Simulation summary

- ZrO$_2$ (polar orthorhombic Pca2₁) doped with Zn on 3.12% of the cation sublattice and charge-balanced by vacancies on 1.56% of O sites, (111) film, equibiaxial strain 0%, one SQS realization, cell contents Zr$_{31}$ZnO$_{63}$: r2SCAN+rVV10 mass per unit volume 5.962 g/cm3, effective polar optical phonon frequency 301 cm⁻¹
- solid Ba(C13H25N2)2 (C13H25N2 has SMILES CC(=CC(C)=NC(C)(C)C)[N-]C(C)(C)C), molecular crystal, space group P21/c, 4 formula units per primitive cell: rev-vdW-DF2 dens. 1.297 g/cm3, lattice parameter along the unique axis 11.713 Å
- NiSi (space group Pnma, No. 62), random substitution of nickel by silicon, c = 12.0/100 per lattice site, or 24% relative to Ni sites only: DFT (PBEsol) (remark: many defects may have changed form on relaxing; a cell changed shape, which a film might not allow) mass per unit volume 5.08 g/cm3, volume dilatation referred to a perfect lattice of as many sites (uncertain by no less than 0.5 percentage points) 9.7 %
- TaSi2 (space group P6222), randomly placed Ta atoms on Si sites, 5.8 per 100 lattice sites, or 9% of the Si sites: DFT (PBEsol) mass per unit volume 9.92 g/cm3, volume dilatation referred to a perfect lattice of as many sites (uncertain by no less than 0.5 percentage points) 2.8 %
- Hf$_{0.5}$Zr$_{0.5}$O$_2$ (polar orthorhombic Pca2₁) doped with Sr on 3.12% of the cation sublattice and charge-balanced by vacancies on 1.56% of O sites, (111) film, equibiaxial strain -3%, one SQS realization, cell contents Zr$_{16}$Hf$_{15}$SrO$_{63}$: r2SCAN+rVV10 mass per unit volume 8.331 g/cm3, effective polar optical phonon frequency 316 cm⁻¹
- Zn/Hf co-substituted wurtzite Al$_{0.67}$Sc$_{0.33}$N with cation-site fractions of 2.08% Zn and 2.08% Hf, 0 GPa, Al$_{30}$Sc$_{16}$HfZnN$_{48}$ quasirandom supercell, single configuration: r2SCAN+rVV10 mass per unit volume 3.641 g/cm3, effective polar phonon wavenumber perpendicular to c 607 cm⁻¹, effective polar phonon frequency parallel to c 477 cm⁻¹
- solid Zr(C8H16NO)4 (C8H16NO has SMILES CC(C)N=C([O-])C(C)(C)C), molecular crystal, space group Cc, 2 formula units per primitive cell: rev-vdW-DF2 dens. 1.221 g/cm3, lattice parameter along the unique axis 14.983 Å, lowest Γ-point optical phonon wavenumber 20 cm⁻¹
- ZrO$_2$:Sn (Pca2₁, Sn on 18.8% of cation sites), 0 GPa, Zr$_{26}$Sn$_6$O$_{64}$ quasirandom supercell, single configuration: r2SCAN+rVV10 mass per unit volume 6.259 g/cm3, effective polar optical phonon frequency 294 cm⁻¹
- gadolinium-doped wurtzite AlN (33.3% of cation sites), (0001) film, equibiaxial strain -2%, one SQS realization, cell contents Al$_{32}$Gd$_{16}$N$_{48}$: r2SCAN+rVV10 mass per unit volume 5.625 g/cm3, effective polar phonon wavenumber perpendicular to c 530 cm⁻¹, effective polar phonon frequency parallel to c 476 cm⁻¹
- solid Ni(tmeda)(C8H4F3O2S)2 (C8H4F3O2S has SMILES O=C(C=C([O-])C(F)(F)F)c1cccs1), molecular crystal, space group P21/c, 4 formula units per primitive cell: rev-vdW-DF2 dens. 1.575 g/cm3, lattice parameter along the unique axis 15.102 Å
- crystalline Al$_2$I$_6$, P21/c molecular crystal with 2 formula units in the primitive unit cell: rev-vdW-DF2 dens. 4.154 g/cm3, lattice parameter along the unique axis 6.018 Å, lowest Γ-point optical phonon wavenumber 21 cm⁻¹
- Ta (space group Im-3m), randomly placed P atoms on Ta sites, 3.0 per 100 lattice sites: DFT (PBEsol) mass per unit volume 16.8 g/cm3, volume dilatation referred to a perfect lattice of as many sites (uncertain by no less than 0.5 percentage points) -0.8 %
- magnesium and tantalum co-doped ZrO$_2$, monoclinic P21/c polymorph, 3.12% and 6.25% of cation sites respectively, 0 GPa, Zr$_{29}$Ta$_2$MgO$_{64}$ quasirandom supercell, single configuration: r2SCAN+rVV10 mass per unit volume 6.059 g/cm3, effective polar optical phonon frequency 345 cm⁻¹
- wurtzite AlN with B on 16.7% of the cation sites, (0001) film at +3% biaxial strain, one quasi-random Al40B8N48 cell: r2SCAN+rVV10 mass per unit volume 3.192 g/cm3, effective polar phonon wavenumber perpendicular to c 606 cm⁻¹, effective polar phonon frequency parallel to c 598 cm⁻¹
- solid C8H20GeN2O2 (SMILES CN(C)CC[O][Ge][O]CCN(C)C), crystal type: molecular, space group: P212121, formula units per primitive cell: 8: rev-vdW-DF2 dens. 1.437 g/cm3, min(a, b, c) 10.198 Å, median(a, b, c) 11.213 Å, largest lattice constant 20.117 Å
- Ge-doped m-ZrO$_2$ (P21/c), 6.25 cat% Ge, film constrained in plane to the (001) net of the polar phase, biaxially strained by +3%, own lowest-energy orientation, alloy modeled by one Zr$_{30}$Ge$_2$O$_{64}$ SQS: r2SCAN+rVV10 mass per unit volume 5.700 g/cm3, effective polar optical phonon frequency 340 cm⁻¹
- monoclinic (P21/c) ZrO2 with Ca on 3.12% of the cation sites and compensating vacancies on 1.56% of the O sites, clamped to the polar phase's (001) plane at +1% biaxial strain, in its own lowest orientation, one quasi-random Zr31CaO63 cell: r2SCAN+rVV10 mass per unit volume 5.691 g/cm3, effective polar optical phonon frequency 336 cm⁻¹
- solid Al2(C4H7O2)2(Et)4 (C4H7O2 has SMILES CC(=O)C(C)[O-]), molecular crystal, SG P-1, 2 f.u./primitive cell, disordered structure treated as ordered: rev-vdW-DF2 dens. 1.149 g/cm3
- HfO$_2$ (polar orthorhombic Pca2₁) doped with Mg on 3.12% of the cation sublattice and charge-balanced by vacancies on 1.56% of O sites, (111) film, equibiaxial strain 0%, one SQS realization, cell contents Hf$_{31}$MgO$_{63}$: r2SCAN+rVV10 mass per unit volume 10.282 g/cm3, effective polar optical phonon frequency 309 cm⁻¹
- tetragonal (P42/nmc) Hf0.5Zr0.5O2 with Mg on 3.12% of the cation sites and compensating vacancies on 1.56% of the O sites, clamped to the polar phase's (001) plane at -3% biaxial strain, in its own lowest orientation, one quasi-random Zr16Hf15MgO63 cell: r2SCAN+rVV10 mass per unit volume 8.276 g/cm3, effective polar optical phonon frequency 216 cm⁻¹
- ZrO$_2$:Ce (Pca2₁, Ce on 6.25% of cation sites), (001) film, equibiaxial strain -1%, one SQS realization, cell contents Zr$_{30}$Ce$_2$O$_{64}$: r2SCAN+rVV10 mass per unit volume 6.182 g/cm3, effective polar optical phonon frequency 306 cm⁻¹
- wurtzite Al0.67Sc0.33N with Y on 16.7% of the cation sites, (0001) film at +3% biaxial strain, one quasi-random Al24Sc16Y8N48 cell: r2SCAN+rVV10 mass per unit volume 3.749 g/cm3, effective polar phonon wavenumber perpendicular to c 522 cm⁻¹, effective polar phonon frequency parallel to c 359 cm⁻¹
- Hf$_{0.5}$Zr$_{0.5}$O$_2$ (polar orthorhombic Pca2₁) doped with Tm on 18.8% of the cation sublattice and charge-balanced by vacancies on 4.69% of O sites, 0 GPa, Hf$_{13}$Zr$_{13}$Tm$_6$O$_{61}$ quasirandom supercell, single configuration: r2SCAN+rVV10 (remark: the polar phase is strongly distorted) mass per unit volume 8.336 g/cm3, effective polar optical phonon frequency 278 cm⁻¹
- Hf$_{0.5}$Zr$_{0.5}$O$_2$, polar orthorhombic Pca21 structure, O sublattice 3.12% vacant with no charge compensation, (111) film, equibiaxial strain 0%, one SQS realization, cell contents Hf$_{16}$Zr$_{16}$O$_{62}$: r2SCAN+rVV10 mass per unit volume 8.254 g/cm3, effective polar optical phonon frequency 315 cm⁻¹